| Compound | Case | Functional | Result |
|---|---|---|---|
| an isolated pair of neutral Li and Re atoms | lowest electronic state found | scalar-relativistic r2SCAN | highest occupied one-electron energy level at an internuclear separation of 0.9 Å -5.10 eV; highest occupied one-electron energy level at an internuclear separation of 1 Å -5.09 eV; highest occupied one-electron energy level at an internuclear separation of 1.1 Å -5.01 eV; highest occupied one-electron energy level at an internuclear separation of 1.2 Å -4.87 eV; highest occupied one-electron energy level at an internuclear separation of 1.3 Å -4.79 eV; highest occupied one-electron energy level at an internuclear separation of 1.4 Å -4.77 eV |
| an isolated pair of neutral Mo and Tc atoms | lowest electronic state found | scalar-relativistic r2SCAN | highest occupied one-electron energy level at an internuclear separation of 0.3 Å -4.15 eV; highest occupied one-electron energy level at an internuclear separation of 0.35 Å -2.88 eV; highest occupied one-electron energy level at an internuclear separation of 0.4 Å -3.00 eV; highest occupied one-electron energy level at an internuclear separation of 0.45 Å -3.39 eV; highest occupied one-electron energy level at an internuclear separation of 0.5 Å -3.90 eV; highest occupied one-electron energy level at an internuclear separation of 0.6 Å -3.75 eV |
| isolated neutral Li–Ta atom pair | energetically lowest electronic state obtained | scalar-relativistic r2SCAN | highest occupied one-electron energy level at an internuclear separation of 0.4 Å -5.43 eV; highest occupied one-electron energy level at an internuclear separation of 0.45 Å -5.59 eV; highest occupied one-electron energy level at an internuclear separation of 0.5 Å -5.69 eV; highest occupied one-electron energy level at an internuclear separation of 0.6 Å -5.45 eV; highest occupied one-electron energy level at an internuclear separation of 0.7 Å -5.28 eV; highest occupied one-electron energy level at an internuclear separation of 0.8 Å -5.15 eV |
| an isolated pair of neutral Na and As atoms | lowest electronic state found | scalar-relativistic r2SCAN | highest occupied one-electron energy level at an internuclear separation of 1.1 Å -4.74 eV; highest occupied one-electron energy level at an internuclear separation of 1.2 Å -4.64 eV; highest occupied one-electron energy level at an internuclear separation of 1.3 Å -4.55 eV; highest occupied one-electron energy level at an internuclear separation of 1.4 Å -4.48 eV; highest occupied one-electron energy level at an internuclear separation of 1.5 Å -4.40 eV; highest occupied one-electron energy level at an internuclear separation of 1.6 Å -4.28 eV |
| isolated neutral Ru–Tl atom pair | energetically lowest electronic state obtained | scalar-relativistic r2SCAN | highest occupied one-electron energy level at an internuclear separation of 0.4 Å -3.95 eV; highest occupied one-electron energy level at an internuclear separation of 0.45 Å -3.95 eV; highest occupied one-electron energy level at an internuclear separation of 0.5 Å -4.87 eV; highest occupied one-electron energy level at an internuclear separation of 0.6 Å -5.15 eV; highest occupied one-electron energy level at an internuclear separation of 0.7 Å -5.26 eV; highest occupied one-electron energy level at an internuclear separation of 0.8 Å -5.36 eV |
| isolated neutral K–Rb atom pair | energetically lowest electronic state obtained | scalar-relativistic r2SCAN | highest occupied one-electron energy level at an internuclear separation of 3.25 Å -2.65 eV; highest occupied one-electron energy level at an internuclear separation of 3.5 Å -2.60 eV |
| isolated neutral Ca–In atom pair | energetically lowest electronic state obtained | scalar-relativistic r2SCAN | highest occupied one-electron energy level at an internuclear separation of 0.6 Å -3.04 eV; highest occupied one-electron energy level at an internuclear separation of 0.7 Å -3.67 eV; highest occupied one-electron energy level at an internuclear separation of 0.8 Å -3.21 eV; highest occupied one-electron energy level at an internuclear separation of 0.9 Å -2.84 eV; highest occupied one-electron energy level at an internuclear separation of 1 Å -2.74 eV; highest occupied one-electron energy level at an internuclear separation of 1.1 Å -2.65 eV |
| isolated neutral O–Ni atom pair | energetically lowest electronic state obtained | scalar-relativistic r2SCAN | highest occupied one-electron energy level at an internuclear separation of 0.4 Å -6.07 eV; highest occupied one-electron energy level at an internuclear separation of 0.45 Å -5.71 eV; highest occupied one-electron energy level at an internuclear separation of 0.5 Å -5.49 eV; highest occupied one-electron energy level at an internuclear separation of 0.6 Å -5.15 eV; highest occupied one-electron energy level at an internuclear separation of 0.7 Å -4.56 eV; highest occupied one-electron energy level at an internuclear separation of 0.8 Å -4.41 eV |